First-principles data

r²SCAN run on Zr2Ir2NiCuAl2 (P-4m2), Hf substituting for Zr, 25% Hf finished: lattice constant a = 4.428 Å, cell parameter along the c axis = 6.228 Å, mean dopant-site bond length (CN = 8) = 2.687 Å, per-atom volume change ΔV/V_0 = -0.418 %
r²SCAN run on hexagonal Nb₄AlC₃ (P6₃/mmc, No. 194), Sn dopant on an Al site (SnAl), 25% Sn finished: lattice constant a = 3.154 Å, cell parameter along the c axis = 24.35 Å, mean dopant-site bond length (CN = 12) = 3.090 Å, per-atom volume change ΔV/V_0 = 1.073 %
r²SCAN run on Ba2PI (R-3m) finished: lattice constant a = 4.757 Å, cell parameter along the c axis = 24.98 Å; vs lab value: a = 4.68, c = 24.69 Å (anti-α-NaFeO2 type)
HSE run on monoclinic La₂BiO₅ (C2, No. 5), N dopant on an O site (NO) (site 2 of 5), 1 in 20 finished: lattice constant a = 5.669 Å, b-axis length = 17.09 Å, cell parameter along the c axis = 5.590 Å, mean dopant-site bond length (CN = 4) = 2.433 Å, per-atom volume change ΔV/V_0 = 0.598 %